ωB97M-V//ωB97X-D3(BJ) predicts that the gas-phase dissociation SiH3(StBu)⁺ → SiH2(StBu)⁺ + H (remark: not checked against measurements) has a dissociation energy D_0 of 1.76 eV.
ωB97M-V//ωB97X-D3(BJ) gives the gas-phase dissociation SiCl2(NHtBu)⁺ → SiCl(NHtBu)⁺ + Cl (remark: not checked against measurements) a dissociation energy D_0 of 4.55 eV.
ωB97M-V//ωB97X-D3(BJ) predicts that the gas-phase dissociation InH2(NMe3)⁻ → InH(NMe3)⁻ (as loosely held pieces) + H (remark: not checked against measurements) has a dissociation energy D_0 of 2.71 eV.
ωB97M-V//ωB97X-D3(BJ) predicts that the unimolecular decomposition of the free Ta(O)H cation to O + TaH⁺ (remark: not checked against measurements; a ground state's spin is unsure) has a dissociation energy D_0 of 7.39 eV.
ωB97M-V//ωB97X-D3(BJ) gives the gas-phase dissociation BCl(NH3)⁺ → BCl⁺ + NH3 (remark: not checked against measurements) a dissociation energy D_0 of 3.51 eV.
ωB97M-V//ωB97X-D3(BJ) predicts that the gas-phase dissociation CH2FCN⁻ (much stretched) → CH2CN + F⁻ (parent molecule: fluoroacetonitrile) (remark: not checked against measurements) has a dissociation energy D_0 of 0.90 eV.
ωB97M-V//ωB97X-D3(BJ) gives the gas-phase dissociation CoH2Cl⁺ (rearranged) → CoHCl⁺ (rearranged) + H (remark: not checked against measurements; unsure, as CCSD(T) disagrees) a dissociation energy D_0 of 2.24 eV.
ωB97M-V//ωB97X-D3(BJ) predicts that OH neutral loss (MgBr(OH)⁻ → MgBr⁻, gas phase) (remark: not checked against measurements) has a dissociation energy D_0 of 3.55 eV.
ωB97M-V//ωB97X-D3(BJ) gives the gas-phase dissociation CF3CH2OH⁻ (in loosely held pieces) → CF3 + CH2OH⁻ (parent molecule: 2,2,2-trifluoroethanol) (remark: not checked against measurements; the ion is at best metastable) a dissociation energy D_0 of 4.02 eV.
ωB97M-V//ωB97X-D3(BJ) predicts that the gas-phase dissociation SiMe2(NHMe)⁺ → SiMe(NHMe) + CH3⁺ (remark: not checked against measurements) has a dissociation energy D_0 of 6.25 eV.
ωB97M-V//ωB97X-D3(BJ) predicts that the unimolecular decomposition of the free Si(SiH3)F cation to F + Si(SiH3)⁺ (remark: not checked against measurements) has a dissociation energy D_0 of 5.33 eV.
ωB97M-V//ωB97X-D3(BJ) predicts that the gas-phase dissociation Si(OEt)2⁺ → Si(OEt) + OEt⁺ (rearranged) (remark: not checked against measurements) has a dissociation energy D_0 of 2.67 eV.